{"formula": "amorphous oxide of aluminum, tin and zinc, metal atomic ratio 1:2:4", "xc": "DFT (r2SCAN)", "remark": "a learned potential made the glass; not checked against measurements", "mean Al-O bond length [Å]": 1.814, "mean Sn-O bond length [Å]": 2.075, "mean Zn-O bond length [Å]": 2.026, "mean coordination number of Al": 4.38, "mean coordination number of Sn": 5.72, "mean coordination number of Zn": 4.33}
{"formula": "solid Al2(dmap)2(Me)4", "case": "ordered model of a disordered molecular solid, space group P21/c, 4 formula units in the primitive cell, assumed isostructural with the indium analog", "xc": "rev-vdW-DF2", "mean Al-O bond length [Å]": 1.917, "mean Al-C bond length [Å]": 1.996, "mean Al-N bond length [Å]": 2.372, "shortest intermolecular H-H contact [Å]": 2.11, "shortest intermolecular C-H contact [Å]": 2.70, "shortest intermolecular C-C contact [Å]": 3.73}